DFT results

Q: What does r2SCAN+rVV10 give for FH2NdO2 [P2_1/m, #11]?
A: The volume is 11 Å³/atom.